Within HSE06, a vacancy–As defect pair (V$_{\mathrm{O}}$–As$_{\mathrm{Si}}$) in alpha-quartz SiO$_2$ (charge 0, spin 1/2, about C1 symmetry, nucleus: O with 2 Si at 1.62 Å, 1.62 Å from the atom with the most spin, the higher in isotropic coupling's size of 2 such) is found to have a net p spin on the atom (in its PAW sphere) of 0.049 electrons.

Within HSE06, Zn replacing Al in alpha-Al$_2$O$_3$ (R$\bar{3}$c) (charge +1, spin 1, about C3 symmetry, nucleus: O with 4 Al at 1.87 to 1.99 Å, 2.63 Å from the atom with the most spin, mean of 3 alike) is found to have a net p spin on the atom (in its PAW sphere) of 0.048 electrons.

Within HSE06, a Mo interstitial in m-HfO$_2$ (charge -1, spin 1/2, about C1 symmetry, nucleus: O with 4 Hf at 2.12 to 2.33 Å and 1 Mo at 2.36 Å, 2.36 Å from the atom with the most spin) is found to have a net p spin on the atom (in its PAW sphere) of 0.008 electrons.

Within HSE06, Ti on Si's site next to interstitial H in β-Si3N4 (P63/m) (charge -2, spin 1/2, about Cs symmetry, nucleus: N with 2 Si at 1.67 Å and 1 Ti at 1.93 Å, 1.93 Å from the atom with the most spin) is found to have a net p spin on the atom (in its PAW sphere) of -0.012 electrons.